r2SCAN predicts that hexagonal cesium manganese bromide CsMnBr3 (No. 194) ((0001) biaxial strain, ε = +1%) (remark: not the ground state) has a net spin moment of 1.00 Bohr magnetons per atom.